BEEF-vdW gives CoFe6Ni7 in P4/mmm, No. 123 a N(E) within ~0.4 eV of E_F of 0.797 states/eV per atom, a spin polarisation of the electronic states near the Fermi level of -45.67 % and a largest on-site spin moment of 2.585 Bohr magnetons.